Computed values

Si-I, O_i-Va_Si associate, charge +1, spin 1/2, about C2v symmetry, nucleus: Si with 4 Si at 2.35 to 2.38 Å, 3.63 Å from the atom with the most spin, mean of 2 alike | PBEsol on HSE06 geometries (remark: another electronic state than HSE06's) | Voronoi spin population of the atom 0.010 electrons
a-HfO2 (6.7 OH/nm²), HfCl4 adsorbed on a full inhibitor layer of butylphosphonic acid (bound by BuPO3H2 + OH* → PC4H10O3* + H2O; 3.3 per nm²), 1.19 nm² cell | transition-state theory on r²SCAN+rVV10 (remark: not checked against measurements; it binds more strongly between the inhibitors; one patch of a glass that a learned potential made; rates may be too high at low temperature; with estimated vibrations) | kB T² d ln k_des/dT for molecular desorption at 250 °C 1.23 eV | log10 of the attempt frequency for molecular desorption in s⁻¹ at 250 °C 17.5 | log10[k_des,mol (s⁻¹)] at 150 °C 2.8 | log10[k_des,mol (s⁻¹)] at 250 °C 5.6 | log10[k_des,mol (s⁻¹)] at 350 °C 7.5
3-atom Sb cluster on bare NiSi(010), in the setting Pnma, whose b is the shortest axis, lowest form found, including any reaction with the surface | r²SCAN+rVV10 (remark: this method missed its lab check; may include a change of the surface itself; it reacts with the surface, and a lower structure may well be missing; the thin slab distorts; the surface is metastable, as it has a lower form) | binding energy per atom relative to isolated adatoms (positive = bound) -0.13 eV
hydroxylated (-111) surface of monoclinic ZrO2, with 4.5 bridging OH groups per nm², reaction O-H* + MoCl5 → O-MoCl4* + HCl at a full inhibitor layer of (dimethylamino)trimethylsilane (bound by SiMe3(NMe2) + H* → SiC3H9* + C2H7N; 3.0 per nm²), less one molecule per cell,, 1.33 nm² cell | rev-vdW-DF2//r²SCAN+rVV10 (remark: not checked against measurements) | energy of the adsorbed products relative to the separated reactants -1.65 eV | overall energy change of reaction from isolated reactants to isolated products -1.84 eV
clean TiN(100) surface, reaction Mo(PhEt)2 → C16H19Mo* + H* (by C-H scission, on the surface's metal atoms; Mo(PhEt)2 = bis(ethylbenzene)molybdenum) at a full inhibitor layer of bis(dimethylamino)dimethylsilane (bound by SiMe2(NMe2)2 → SiC4H12N* + C2H6N*; 1.1 per nm²), less one molecule per cell,, 1.78 nm² cell | optB88-vdW//r²SCAN+rVV10 (remark: not checked against measurements; a structure isn't fully relaxed) | energy of the adsorbed products relative to the separated reactants -2.51 eV
a-Al2O3 (7.2 OH/nm²), reaction O-[C3H9Si]* + GaCl3 → O-GaCl2* + [C3H9Si]Cl at a full inhibitor layer of (dimethylamino)trimethylsilane (bound by SiMe3(NMe2) + H* → SiC3H9* + C2H7N; 2.7 per nm²), 1.11 nm² cell | rev-vdW-DF2//r²SCAN+rVV10 (remark: not checked against measurements; one patch of a glass that a learned potential made; the slab has a lower form) | energy of the transition state with respect to the separated reactants 0.42 eV | barrier height measured from the adsorbed state 1.47 eV | energy of the adsorbed products relative to the separated reactants 0.09 eV | overall energy change of reaction from isolated reactants to isolated products 0.23 eV
α-cristobalite SiO2(101) with 4.9 single silanols per nm², etch step (*NH)(*O)2SiF + CH3F(g) → (*O)2SiF2···*NH(CH3) (CH3F adding across the Si-N back bond; NH in place of one of the site's O neighbours), 1.63 nm² cell | transition-state theory on ωB97M-V//r²SCAN+rVV10 with a CCSD(T) cluster correction (remark: r2SCAN+rVV10 missed its lab check on barriers) | log10 of the reaction rate per free site (s⁻¹) from the gas at 1 Torr and 25 °C -40.9 | log10 of the reaction rate per free site (s⁻¹) from the gas at 1 Torr and 250 °C -22.7 | log10 of the reaction rate per free site (s⁻¹) from the gas at 1 Torr and 600 °C -12.8 | log10 of the rate constant (s⁻¹) from the adsorbed state at 25 °C -35.4 | log10 of the rate constant (s⁻¹) from the adsorbed state at 250 °C -15.3 | log10 of the rate constant (s⁻¹) from the adsorbed state at 600 °C -4.6
wurtzite BeO [P63mc], P on O's site | HSE06 hybrid DFT (remark: not checked against measurements) | zero-phonon energy for electron capture at a centre of charge 0 5.23 eV | E_rel (e⁻ capture at q = 0) 1.16 eV | average phonon energy for electron capture in charge state 0 111 meV | lower bound on the HR factor for electron capture at charge 0 10.5 | classical barrier for nonradiative electron capture in the 0 charge state 3.57 eV | Eem (radiative e⁻ capture, initial charge 0) 4.07 eV